r²SCAN+rVV10 gives monoclinic hafnium niobium selenide HfNb3Se2 in Cm, No. 8 a bulk modulus K of 100 GPa. PBEsol predicts that tetragonal Al4CuGe2Na2Pt in I4/mmm, No. 139 has a calculated band gap Eg of 0.0 eV. r2SCAN gives monoclinic F6LiNaRbTl in P2_1/c, No. 14 a net magnetic moment μ of 0.0 μB/atom. HSE06 gives KYTe2 in R-3m a net magnetic moment μ of 0.0 μB/atom.